formula & symmetry & functional & B$_0$ [GPa] \\
\hline
MgNiIrSn & I-4m2, no. 119 & r²SCAN & 159 \\